Calculated properties

formula; symmetry; method; formation energy from the elements [eV per atom]
TlBa2MnCl8; P-1; r2SCAN+U+rVV10; -2.05
tetragonal Al1 Ge2 Ta5; I4/mcm, #140; DFT-r2SCAN; -0.41
monoclinic Cu2 Pd3 Se4; P2₁/c, #14; DFT-r2SCAN; -0.29
Cr3GaN; P21/m; DFT-r2SCAN; -0.34
tetragonal La1 Mg6 Si2; P4/mmm, #123; DFT-r2SCAN; -0.28
Rb2KIF6; P-1; DFT-r2SCAN; -2.35
Fr2Sr2BiSb; P4mm; r2SCAN+rVV10; -0.93
rhombohedral Mg3 Pd3 Sc1; R3m, #160; DFT-r2SCAN; -0.62
CsAmSe2; R-3m; r2SCAN+rVV10; -1.77
orthorhombic Ga2 Mg5 Sn2; Cmce, #64; DFT-r2SCAN; -0.11
trigonal Ca1 I6 Sb1 Tl1; P312, #149; r2SCAN+rVV10; -0.91
monoclinic K3 Pa1 Sc2 Te6; C2/m, #12; r2SCAN+rVV10; -1.36
trigonal Bi1 Br6 In1 Sn1; P3̄1c, #163; r2SCAN+rVV10; -0.77
K2TlLaBr6; R3; r2SCAN+rVV10; -1.86
monoclinic Ag2 Au1 Cs1 Te2; C2/m, #12; r2SCAN+rVV10; -0.43
tetragonal In6 La1 Pt1; P4/mmm, #123; DFT-r2SCAN; -0.49
orthorhombic In1 Pd4 Pt1; Cmmm, #65; DFT-r2SCAN; -0.33
Zr6AlAs2; P-62m; DFT-r2SCAN; -0.83
Nb2Pd8Ga; Immm; DFT-r2SCAN; -0.41
rhombohedral F6 K2 Sn1 Zn1; R3̄, #148; DFT-r2SCAN; -2.67
triclinic Fe1 Rh1 Sb4; P1̄, #2; DFT-r2SCAN; -0.21
tetragonal Ag1 As4 Ca2 Pd3; P4̄m2, #115; DFT-r2SCAN; -0.70
orthorhombic CuTa2O6; Pmmm; r2SCAN+U; -2.67
Y3RhPt2ZnSn2; Amm2; DFT-r2SCAN; -1.05
rhombohedral Ni2 Sr2 Zn15; R3̄m, #166; DFT-r2SCAN; -0.18
cubic La3 Pd20 Si6; Fm3̄m, #225; DFT-r2SCAN; -0.81
Sc2Zr3Sn4; P21/c; DFT-r2SCAN; -0.65
orthorhombic Ca1 La1 Pt10; Pmmm, #47; DFT-r2SCAN; -0.71
tetragonal Co4 Ga8 Y1; I4/mmm, #139; DFT-r2SCAN; -0.29
HgCdI4; P-4m2; r2SCAN+rVV10; -0.50
orthorhombic Nb12 Sn3 Zn1; Pmmm, #47; DFT-r2SCAN; -0.16
tetragonal Nb4 Rh5 V1; P4/mmm, #123; DFT-r2SCAN; -0.45